## CaFeSiO5 (#15)
r²SCAN+U results
field gradient Vzz (Ca): 4.52 ×10²¹ V/m²
field gradient's asymmetry (Ca): 0.04
quadrupole coupling size (Ca): 4.46 MHz
highest NQR line (Ca): 0.956 MHz
field gradient Vzz (Fe): -2.02 ×10²¹ V/m²
field gradient's asymmetry (Fe): 1